{"compound": "a-InGaZnO₄", "system": "O atom (bonded to 3 In and 1 Zn; 2.62 Å from the defect) at an O vacancy holding two H (charge 0; as two H on metals; the missing O was bonded to 3 In and 1 Ga; nearest metals Ga at 1.7 Å, In at 2.1 Å, In at 2.3 Å, In at 2.6 Å and Zn at 3.4 Å)", "method": "r2SCAN", "remark": "such values missed their lab check; a learned potential made the glass; the sign means little, as η is near 1", "¹⁷O NMR quadrupolar coupling parameter C_Q [MHz]": 1.75, "quadrupolar asymmetry": 0.96}
{"compound": "Ru (0001), bare", "system": "reaction Hf(OiPr)4 → Hf(OiPr)3* + OiPr* (Hf(OiPr)4 = tetraisopropoxohafnium) at a full inhibitor layer of butanethiol (bound by BuSH → C4H9S* + ½ H2; 5.7 per nm²), surface cell area 1.57 nm², p = 10 Pa", "method": "transition-state theory on optB88-vdW//r²SCAN+rVV10", "remark": "not checked against measurements; a surface atom is drawn up, over an unknown barrier; from a constrained structure, not a true saddle; its electronic state is in doubt; the final products' energy is unknown; with estimated vibrations", "log10 of the net rate per site in s⁻¹ at 150 °C, for this reaction in the absence of competing ones": -87.4, "log10 of the net rate per site in s⁻¹ at 250 °C, for this reaction in the absence of competing ones": -71.7, "log10 of the net rate per site in s⁻¹ at 350 °C, for this reaction in the absence of competing ones": -61.1}
{"compound": "CH3CH2CH3 adsorbed on Si-terminated Mo5Si3(110)", "method": "rev-vdW-DF2", "remark": "this method missed its lab check on binding energies", "G_ads (harmonic), 10 Pa, 200 °C [eV]": 0.73, "G_ads (harmonic), 10 Pa, 300 °C [eV]": 0.94, "G_ads (harmonic), 10 Pa, 400 °C [eV]": 1.15}
{"compound": "W (110), bare", "system": "reaction HfCp(NMe2)3 → C11H22HfN3* + H* (by C-H scission; HfCp(NMe2)3 = (cyclopentadienyl)tris(dimethylamido)hafnium) at a full inhibitor layer of acetylacetone (enol) (bound by Hacac → C5H7O2* + ½ H2; 2.7 per nm²), surface cell area 1.48 nm², p = 10 Pa", "method": "transition-state theory on optB88-vdW//r²SCAN+rVV10", "remark": "not checked against measurements; a product has no bond to the surface, and might desorb; assumes that the H is carried off; with estimated vibrations", "log10 of the net rate per site in s⁻¹ at 150 °C, for this reaction in the absence of competing ones": -22.8, "log10 of the net rate per site in s⁻¹ at 250 °C, for this reaction in the absence of competing ones": -19.8, "log10 of the net rate per site in s⁻¹ at 350 °C, for this reaction in the absence of competing ones": -17.7}
{"compound": "conversion of adsorbed CH₂CHCCH and adsorbed oxygen into adsorbed CHCHCCH and adsorbed OH on Rh(211)", "method": "harmonic transition-state theory on RPBE//rev-vdW-DF2", "log10 k_fwd (s⁻¹ per site, unit coverages) at 200 °C": -2.0, "log10 k_fwd (s⁻¹ per site, unit coverages) at 300 °C": 0.6, "log10 k_fwd (s⁻¹ per site, unit coverages) at 400 °C": 2.4, "common logarithm of the rate constant of the back reaction in s⁻¹ per site, at 300 °C and unit coverages": -0.6}
{"compound": "added hydrogen atom in amorphous Pd₇₈Cu₆Si₁₆", "system": "results from individual cells averaged", "method": "r²SCAN on a learned potential's geometries", "remark": "a learned potential made the glass; too high, as those sites weren't relaxed in DFT", "median energy of its other sites above the most stable [eV]": 0.29}
{"compound": "polar orthorhombic (Pca21) HfO2 with Sr on 3.12% of the cation sites and compensating vacancies on 1.56% of the O sites", "system": "clamped to the polar phase's (111) plane at +1% biaxial strain, in its own lowest orientation, one quasi-random Hf31SrO63 cell", "method": "r²SCAN+rVV10", "Sr effective coordination number": 6.3, "mean bond length of strontium atoms [angstrom]": 2.442, "Hf effective coordination number": 6.6, "mean bond length of hafnium atoms [angstrom]": 2.133, "O effective coordination number": 3.3, "mean bond length of oxygen atoms [angstrom]": 2.135}
{"compound": "a-HfO₂ with OH coverage of 6.7 nm⁻²", "system": "O atom (bonded to H and C; donating an H bond to O) of intact adsorbed tBuCOOH, 0.84 nm⁻² coverage", "method": "HSE06 ΔSCF on r²SCAN+rVV10 geometries", "remark": "not checked against measurements; one small patch, and a learned potential made the glass; at best metastable, as a reacted form is lower", "core-level O 1s binding-energy shift (relative to O bonded to H and C in gaseous tBuCOOH) [eV]": -1.71}
{"compound": "gas-phase dissociative ionization e⁻ + SiH3(OMe) → SiH2(OMe)⁺ + H + 2 e⁻", "method": "ωB97M-V//ωB97X-D3(BJ)", "remark": "not checked against measurements", "thermodynamic energy threshold E_thr at 0 K [eV]": 10.84}
{"compound": "otherwise H-covered Si(001)-2×1", "system": "reaction CH3* + H* → CH4(g) (recombinative desorption) at neighbouring atoms of two dimers in one row (Ge-CH3 and Ge-H), 2.36 nm² cell", "method": "r²SCAN+rVV10", "TS distance between the C and H atoms that become bonded [angstrom]": 1.42, "d(Ge–C) at the TS (bond cleaved) [angstrom]": 2.24, "d(Ge–H) at the TS (bond cleaved) [angstrom]": 1.92, "lower bound on the magnitude of the imaginary frequency at the transition state [1/cm]": 1266}
{"compound": "an isolated pair of neutral Zn and Ba atoms", "system": "lowest electronic state found, relative to the separate atoms", "method": "scalar-relativistic MP2", "remark": "not checked against measurements", "two-body interaction energy at 0.45 Å separation [eV]": 3288.1, "two-body interaction energy at 0.5 Å separation [eV]": 2363.2, "two-body interaction energy at 0.6 Å separation [eV]": 1319.3, "two-body interaction energy at 0.7 Å separation [eV]": 780.5, "two-body interaction energy at 0.8 Å separation [eV]": 468.8, "two-body interaction energy at 0.9 Å separation [eV]": 284.0}
{"compound": "orthorhombic Pca2_1 Hf₀.₅Zr₀.₅O₂ with Al and Ti on 12.5% and 6.25% of the cation sites and compensating V_O on 3.12% of the O sites", "system": "zero stress, one Hf₁₃Zr₁₃Al₄Ti₂O₆₂ special quasirandom structure (SQS)", "method": "HSE06 on r²SCAN+rVV10 geometries", "remark": "not checked against measurements; a more distorted form of the stress-free polar phase is lower", "calculated band gap (counting any defect levels) [eV]": 4.46}
{"compound": "wurtzite GaN", "space_group": "P6₃mc", "system": "(Fᵢ + P(N)) complex, charge 0, spin 1/2, about Cs symmetry, nucleus: Ga with 3 N at 1.92 to 1.95 Å, 1 F at 2.11 Å and 1 P at 2.35 Å, 2.35 Å from the atom with the most spin", "method": "HSE06", "remark": "this charge is never the stable one; the isotropic part lacks core polarization", "isotropic hf interaction constant a of ⁶⁹Ga [MHz]": 20.7, "dipolar hyperfine coupling T(⁶⁹Ga) (A∥ = A_iso + 2T) [MHz]": 21.5}
{"compound": "F on O's site in amorphous Ga-Zn oxide (Ga:Zn = 2:1)", "system": "at an O site originally bonded to Ga at 1.80 Å, Ga at 1.84 Å, Zn at 2.13 Å", "method": "HISS", "remark": "a learned potential made the glass; not checked against measurements; one site in one model", "O vacancy filling energy relative to ½F₂ (q = 0 empty, q = +1 filled, E_F at the CBM, negative if exothermic) [eV]": -3.34, "O vacancy filling energy relative to ½F₂ (q = +2 empty, q = +1 filled, E_F at the CBM, negative if exothermic) [eV]": -5.00}
{"compound": "TiSi", "space_group": "Pnma", "system": "suspended (001)-oriented film, 1.25 nm in thickness,, 20 atomic layers, both surfaces Si/Ti-terminated and cleaved 1.13 Å above the next Si/Ti layer", "method": "PBEsol on rescaled r²SCAN geometries", "DOS at E_F [states/(eV atom)]": 0.829}
{"compound": "amorphous SiO₂ with 4.1×10¹⁴ OH/cm²", "system": "MoO2Cl2 adsorbed on a full inhibitor layer of pyridine (bound by pyridine → pyridine*; 2.1 per nm²), 1.45 nm² periodic slab model", "method": "transition-state theory on rev-vdW-DF2//r²SCAN+rVV10", "remark": "not checked against measurements; one patch of a glass that a learned potential made; the slab has a lower form; with estimated vibrations", "Arrhenius E_des for intact molecular desorption at 400 °C [eV]": 0.82, "log10 of the rate coefficient for molecular desorption in s⁻¹ at 250 °C": 9.4, "log10 of the rate coefficient for molecular desorption in s⁻¹ at 400 °C": 11.2, "log10 of the rate coefficient for molecular desorption in s⁻¹ at 550 °C": 12.3}